Calculated properties

diantimony trisulfide (Cm, #8); r²SCAN+rVV10; density 4.29 g/cm³; energy above competing phases 35 meV/atom; cohesive energy 3.25 eV/atom; vs experimental value: Sb2S3 (Pnma): cohesive energy = 3.12 eV per atom (heats of formation); Sb2S3 (orthorhombic, Pnma): density = 4.64 g/cm³
SrCaMn2O6 (P21/m); r²SCAN+U; density 5.19 g/cm³; energy above competing phases 42 meV/atom
Fe₃MnTa₄ (P4/mmm, #123); r2SCAN; density 13.76 g/cm³; energy above competing phases 47 meV/atom; cohesive energy 6.19 eV/atom; states at Fermi level 0.63 per eV per atom
TlAuSe2 (P21/c); r²SCAN+rVV10; density 8.62 g/cm³; energy above competing phases 22 meV/atom; cohesive energy 3.12 eV/atom
Fe₃O₅ (P1̄, #2); r²SCAN+U; density 5.10 g/cm³; states at Fermi level 0.053 per eV per atom
Bi₂CaSrCs₂ (Pccm, #49); PBE; density 4.59 g/cm³; energy above competing phases -32 meV/atom; cohesive energy 2.40 eV/atom
In₃ZnTi₅ (P6₃/mcm, #193); PBE; density 6.47 g/cm³; energy above competing phases 35 meV/atom; cohesive energy 3.95 eV/atom; states at Fermi level 1.11 per eV per atom
PdNi₂Se₂ (I4/mmm, #139); r2SCAN; density 8.14 g/cm³; energy above competing phases 20 meV/atom; cohesive energy 3.97 eV/atom; states at Fermi level 0.66 per eV per atom
W₂PuO₇ (Cmc2₁, #36); r2SCAN; density 9.55 g/cm³; energy above competing phases 94 meV/atom; cohesive energy 6.46 eV/atom; states at Fermi level 0.14 per eV per atom
Sn₄SmSb₃Te₂ (R3̄m, #166); r2SCAN; density 6.56 g/cm³; energy above competing phases 69 meV/atom; states at Fermi level 0.44 per eV per atom
La3MnPO3Te (P4/nmm); r2SCAN; density 6.09 g/cm³; energy above competing phases 2 meV/atom; cohesive energy 6.07 eV/atom
scheelite-type strontium molybdate(VI) (I4₁/a, #88); r²SCAN+U; density 4.69 g/cm³; energy above competing phases -251 meV/atom; vs experimental value: density = 4.662 g/cm³ (298 K)